cubic Mo (Im-3m), under a constant hydrostatic pressure of 4 GPa, in shear on (112) along [-1-11], other stresses relaxed, stress and strain counted from the hydrostatic state
functional: DFT-r2SCAN
true shear stress τ at γ = 19.2%: 16.9 GPa
true shear stress τ at γ = 21%: 16.2 GPa

clean Co(0001), surface Co atom (bonded to 9 Co, and to Mo of the adsorbate; level with the adsorbate-free surface's top heavy atom) beside reacted Mo(CO)6 (split into C5MoO5 (on Co) and CO (on Co)), coverage 1.19 per nm²
functional: RPBE ΔSCF on r²SCAN+rVV10 geometries
remark: its lab check passed, but had no case like this; its calibration, in a metal, may not carry over; other products may be lower; about the mean of a spin-split line
Co 2p3/2 BE (vs. EF, one-point calibration to experiment): 778.20 eV

sapphire (Al2O3), iron at an interstitial site (Fe_i), charge 0, spin 1, about S6 symmetry, nucleus: Fe with 2 Al at 2.13 Å and 6 O at 2.13 Å, part of the defect and with the most spin
functional: DD-PBE0 on HSE06 geometries
Voronoi spin population of the atom: 1.978 electrons

gas-phase dissociative ionization e⁻ + Ir(chd) → Ir⁺ + chd + 2 e⁻, chd: 1,3-cyclohexadiene
functional: PBE0-D3(BJ)//ωB97X-D3(BJ)
remark: not checked against measurements; includes a large, rough spin-orbit shift; a ground state's spin is unsure
Eth (thermochemical, 0 K): 11.22 eV

amorphous InGaZnO4 of low density (5.24 g/cm³), O atom (bonded to 1 In, 2 Ga and 1 Zn; 3.30 Å from the defect) at an O vacancy (charge +2; the missing O was bonded to 2 In and 2 Zn; nearest metals In at 2.4 Å, Zn at 2.4 Å, Zn at 2.5 Å, In at 2.7 Å and Ga at 3.4 Å)
functional: HSE06 on r²SCAN geometries
remark: such values missed their lab check; a learned potential made the glass
NQCC C_Q for ¹⁷O: 3.10 MHz

cubic Al (Fm-3m), in tension along [100], other stresses relaxed
functional: DFT-PBEsol
true tensile stress at 15% strain: 8.92 GPa
true tensile stress at 17.5% strain: 9.86 GPa

reaction W(CH3C(CH2)(CH3)N)* → W* + CH3C(CH2)(CH3)N* on Si-terminated tetragonal WSi2(112)
functional: rev-vdW-DF2
remark: this method missed its lab check; the saddle has no imaginary mode on a rigid slab; the barrier may be too low, as DFT didn't follow the whole path; a much lower path may exist; an earlier saddle may be higher
reaction barrier measured from the adsorbed reactant: 1.56 eV

electron-impact fragmentation of AlHCl2 gas into the cation AlCl2⁺ and the atomic anion H⁻
functional: PBE0-D3(BJ)//ωB97X-D3(BJ)
remark: not checked against measurements
Eth (thermochemical, 0 K): 10.71 eV

amorphous In-Ga-Zn oxide (In:Ga:Zn = 4:1:1), O atom (bonded to 4 In at 2.05 to 2.25 Å), defect-free, quenched sample 4
functional: DFT-r2SCAN
remark: such values missed their lab check; a learned potential made the glass
NQCC C_Q for ¹⁷O: -2.06 MHz
EFG asymmetry parameter η: 0.58

first intermediate species in the mechanism by which HF2⁻ splits the Si–O linkage of Si(OSiH3)(OH)2–OSiH3 (a molecular cluster model of SiO2) in water, 3 further explicit waters, etchant at 1 mol/L, associative path; at this point: adduct
functional: ωB97M-V/SMD//B3LYP-D4
Si-O Wiberg bond order (bond to the leaving group): 0.55
IAO partial charge of the central Si: 1.89 e
leaving-oxygen IAO charge: -1.01 e
Wiberg bond index of the newly formed Si–F bond: 0.43

gaseous Sn(tBu)⁺, singlet, cation of: (tert-butyl)tin
functional: ωB97X-D3(BJ)
ZPE: 3.262 eV

one Zn atom on a freestanding ML h-BN membrane with a double-vacancy (DV) defect
functional: r²SCAN+rVV10
remark: this method missed its lab check
Eb at the lowest-energy site, relative to the free atom (positive = bound): 5.67 eV
adsorption energy at the most stable site relative to bulk Zn, negative if more stable than the bulk: -3.98 eV
energy at the most stable site relative to an adatom on the pristine sheet: -5.53 eV